Computed values

rev-vdW-DF2//r2SCAN+rVV10 gives the reaction Al* + 3 F* + HI(g) → Al vacancy + AlF2I(g) + HF(g) at a top Al atom (originally bonded to 5 F) on α-AlF3 (11-20) (surface area of 1.39 nm² per cell) (remark: r2SCAN+rVV10 missed its lab check on which materials etch) an overall reaction energy per atom removed of 3.87 eV.